DFT results

formula	symmetry	functional	result
As3Se2	R-3m	r2SCAN+rVV10	G 17.0 GPa; Young modulus 44.8 GPa; negative ratio of transverse to axial strain 0.32; ρ_calc 5.66 g/cm^3; bulk modulus of elasticity 31.1 GPa; AU 4.1
Y3PtSe2	Fddd	r²SCAN	Y–Pt nearest-neighbor distance 2.80 Å; Y–Se nearest-neighbor distance 2.91 Å
tetragonal SnIr4Sr2Sb3	P-4m2	r²SCAN	Ir–Sb nearest-neighbor distance 2.60 Å; Ir–Sn nearest-neighbor distance 2.65 Å; Sr–Sb nearest-neighbor distance 3.42 Å
monoclinic YLaLi2Te4	P2/m	r2SCAN + SOC	SO split-off energy 0.85 eV; spin splitting of the valence band 0.00 meV; spin-splitting parameter α of the valence band 0.00 eV Å; conduction-band spin splitting 0.00 meV; conduction-band spin-splitting constant α 0.00 eV Å
cubic Cu4NiHf	F-43m	r²SCAN	absorption cross section per unit volume of a small sphere in water from 400 to 700 nm 14 μm²/μm³; absorption cross section per unit volume of a small sphere in water from 700 to 1350 nm 5.8 μm²/μm³
monoclinic PtRuLa4	C2/c	r²SCAN	worst-axis resistivity scaling figure of merit ρ0 × λ 35.3 ×10⁻¹⁶ Ω m²
cubic Al16Rh7Sc6	Fm-3m	r²SCAN	K0 139 GPa
ZrNiCuGa	F-43m	r²SCAN	imaginary part of the interband dielectric function at 3 eV 18; imaginary part of the interband dielectric function at 5 eV 14
rhombohedral C6H38B2MgN18	R-3	r2SCAN+rVV10	average partial charge on magnesium by Bader partitioning 1.75 e; average partial charge on boron by Bader partitioning 1.76 e; average partial charge on carbon by Bader partitioning 1.70 e; average partial charge on nitrogen by Bader partitioning -1.32 e; average partial charge on hydrogen by Bader partitioning 0.22 e
trigonal Hf2ScSr3O9	P-3m1	r²SCAN	net magnetic moment μ 0.1 μ_B/atom
tetragonal GaRuSc2	P4/mmm	r²SCAN	Fermi-level DOS projected onto Sc 3d orbitals (per eV per Sc atom) 0.40; Fermi-level DOS projected onto Ru 4d orbitals (per eV per Ru atom) 0.20; Fermi-level DOS projected onto Ga 4s orbitals (per eV per Ga atom) 0.019; Fermi-level DOS projected onto Ga 4p orbitals (per eV per Ga atom) 0.31
Ca2LaZn2	Cmcm	r²SCAN	stiffness coefficient c44 21.2 GPa; stiffness coefficient c55 24.1 GPa; stiffness coefficient c66 13.7 GPa